Calculations on Mo3Mn (Cmmm) with r2SCAN+SOC yield a near-Fermi-level density of states (DOS, window half-width ≈ 0.2 eV) of 0.801 states/eV per atom, a largest local spin magnetic moment μ_spin of 3.198 μB and a largest single-atom μ_orb (magnitude) of 0.016 μB.
Calculations on Y₅RuAl₄ (P4/mmm) (lattice parameters set to Sc₅RuAl₄ values) with HSE yield a near-Fermi-level density of states (DOS, window half-width ≈ 0.2 eV) of 0.221 states/eV per atom.
Calculations on Zr₂Mo₂CN (P2/m) with HSEsol yield a near-Fermi-level density of states (DOS, window half-width ≈ 0.2 eV) of 0.333 states/eV per atom.
Calculations on Cu₂Al₃ (P-3m1) with GGA-PBEsol yield a near-Fermi-level density of states (DOS, window half-width ≈ 0.2 eV) of 0.263 states/eV per atom, an isotropic shear modulus μ (Hill approximation) of 49.91 GPa, an isotropic Young's modulus in the Voigt–Reuss–Hill (VRH) scheme of 130.3 GPa, a C11 of 186.9 GPa, a C12 of 87.88 GPa and a C13 of 56.54 GPa.